Computed values

crystal & symmetry & system & method & theoretical E_g [eV] \\
\hline
Ta₂Mo₃ & R3̄m, No. 166 & at the lattice parameters of V₂Mo₃ & r2SCAN+SOC & 0.00 \\